Simulation summary

| Crystal | Space group | Method | Result |
|---|---|---|---|
| NiPdCuSn | F-43m, No. 216 | r2SCAN | average Bader charge of Ni -0.15 e; average Bader charge of Pd -0.57 e; average Bader charge of Cu 0.13 e; average Bader charge of Sn 0.59 e |
| CsNdZnTe3 | Cmcm | r2SCAN+rVV10 | m*_DOS (electrons) 0.90 m_e; N_c at 300 K 2.1e+19 cm⁻³; energy of the next conduction band above the lowest one 0.20 eV; hole eff. mass 0.48 m_e; hole density-of-states effective mass 0.82 m_e; valence-band effective DOS at 300 K 1.9e+19 cm⁻³ |